Computed values

Crystal; Symmetry; Case; Theory; Remark; Result
MoSi2; I4/mmm; cleavage through a sheet of In on Si sites in the (001) plane, C11b structure, 2.44 In per nm² or 1 per 4 primitive cells of the plane, neutral cell, cut between atomic planes 1.33 Å apart, with Si outermost on both sides; r2SCAN+rVV10 on r2SCAN geometries; not checked against measurements; "change in relaxed work of separation per In atom (bulk-to-surface segregation energy, negative if embrittling) -2.38 eV; relaxed (W_sep − W_sep,pure)/W_sep,pure -17.0 %; relaxed W_sep (total for the two surfaces) 4.54 J/m²"
copper (Cu); #225; cleavage through a sheet of In on Cu sites in the (111) plane, In coverage 6.03 atoms nm⁻² or 1 per 3 primitive 1×1 cells, no net cell charge, cleavage through a 2.06 Å interlayer gap; r2SCAN; this method missed its lab check; "change in relaxed work of separation per In atom (bulk-to-surface segregation energy, negative if embrittling) -1.28 eV; relaxed (W_sep − W_sep,pure)/W_sep,pure -39.4 %"